formula & system & method & W IAO atomic charge [e] & intrinsic atomic orbital charge on the 8-hydroxyquinolinate ligand [e] & q_IAO(OH ligand) [e] & IAO charge q(O_oxo), mean per ligand [e] & net charge on the water ligand from IAO population analysis [e] & charge of the most positive hydrogen atom in the intrinsic atomic orbital basis [e] \\
\hline
[WO2(C9H6NO)(OH)(H2O)] (solvent: water) & distorted octahedral, singlet, ligand bound by 1 phenolic O and 1 ring N; ligand, in any protonation state: 8-hydroxyquinolinate & ωB97M-V/SMD//B3LYP-D4 with no outer waters & 2.03 & -0.31 & -0.40 & -0.72 & 0.14 & 0.438 \\